{"formula": "gold diffusion along the CSL heterointerface of Ir(111) and O-terminated low-quartz SiO2(0001)", "case": "13:4 supercell match, relative rotation 13.9°, with the strain (-0.4% and -0.4%) applied to SiO2", "xc": "DFT (PBEsol)", "remark": "the same calculation in r2SCAN missed its lab check; an idealized interface; may depend on the cell's width", "Au interstitial/interstitialcy migration energy, [-101] direction [eV]": 1.39, "Au interstitial/interstitialcy migration energy, [1-21] direction [eV]": 1.39}